| compound | space group | system | functional | result |
|---|---|---|---|---|
| R8 Sn | - | - | r2SCAN meta-GGA | near-Fermi-level density of states (DOS, window half-width ≈ 0.2 eV) 0.149 states/eV per atom |
| EuGe2-type CaSi2 | - | - | DFT (PBEsol) | near-Fermi-level density of states (DOS, window half-width ≈ 0.2 eV) 0.198 states/eV per atom; mean Fermi speed 6.478 10⁵ m/s |
| hexagonal MgLu | P-6m2, No. 187 | (11-20) slab, thickness t = 6.5 Å | DFT (PBEsol) | near-Fermi-level density of states (DOS, window half-width ≈ 0.2 eV) 1.642 states/eV per atom |
| rutile-type RuO2 | - | (100) slab, thickness t = 8.9 Å | DFT (PBEsol) | near-Fermi-level density of states (DOS, window half-width ≈ 0.2 eV) 0.551 states/eV per atom |
| TaNb | - | (010) film, about 14 Å thick ({110} on the underlying cubic axes), with Hf for the outermost Nb | DFT (PBE) | near-Fermi-level density of states (DOS, window half-width ≈ 0.2 eV) 1.413 states/eV per atom |
| PdAuSn2 | - | (10-10)-oriented film, ca. 15 Å thick | DFT (PBEsol) | near-Fermi-level density of states (DOS, window half-width ≈ 0.2 eV) 0.456 states/eV per atom |
| orthorhombic Ti3Co2NiSi3 | Amm2, No. 38 | (110) slab, thickness t = 5.2 Å | DFT (PBEsol) | near-Fermi-level density of states (DOS, window half-width ≈ 0.2 eV) 0.956 states/eV per atom |
| monoclinic Mn2AlAs | P21, No. 4 | - | DFT-LDA | near-Fermi-level density of states (DOS, window half-width ≈ 0.2 eV) 0.759 states/eV per atom; DOS spin polarization near E_F -3.46 %; maximum local spin moment 2.007 Bohr magnetons |